At the DFT-r2SCAN level, Cs2KCuSiTe4 [P2_12_12_1] shows a density ρ of 4.42 g cm⁻³, a decomposition energy (negative if stable) of 31 meV/atom and a cohesive energy of the solid of 3.00 eV/atom.
According to r2SCAN+rVV10, Ga2GeAs2 [Imm2] has a net magnetization of 0.00 μB per atom.
According to DFT-PBEsol, Ba2Pd [I4_1/amd] has a ΔEf of -0.38 eV/atom.
According to G0W0 from r2SCAN (with r2SCAN's spin-orbit coupling added), Ba2Ge [Fm-3m] has a computed spin-orbit-corrected G0W0 minimum direct gap of 0.30 eV and a computed energy difference between the lowest direct and fundamental quasiparticle gaps (G₀W₀ including spin–orbit coupling) of 0.00 eV.
At the r2SCAN+U level, Ra2BaCoO4(O2) [C2/c] shows a volume per atom of 18.2 A^3/atom.
According to DFT-r2SCAN, FePd2Cu [P4/mmm] has a net magnetization of 0.00 μB per atom.
According to r2SCAN, for the best-conducting or the mean polarisation, Sr2TiWO6 [Fm-3m] has an Epl of the lowest plasmon mode (best-conducting or average polarization) of 2.18 eV.
At the DFT-r2SCAN level, Li2CuBi [F-43m] shows a density ρ of 6.99 g cm⁻³, a decomposition energy (negative if stable) of 96 meV/atom and a cohesive energy of the solid of 2.66 eV/atom.